First-principles data

Compound, Symmetry, Case, Method, Result
BaPtO3, No. 221, -, r2SCAN meta-GGA, V/N 13.5 Å3/atom
CaGa3Si, No. 107, interstitial H (H_i), r2SCAN meta-GGA, net cell magnetic moment change ΔM for one added H atom 0.00 μB
Cu3Ga5As2Te6, No. 217, -, r2SCAN+rVV10, V/N 25.8 Å3/atom
Li8Ca5MgSi4N12, No. 10, "gap: HSE06, wavelength: 589, thickness: 500", "r2SCAN with independent particles and HSE06's gap, at 589 nm", refractive index at 589 nm (for photon energies below the direct gap) 2.12; Δn at 589 nm (for hν < direct Eg) 0.055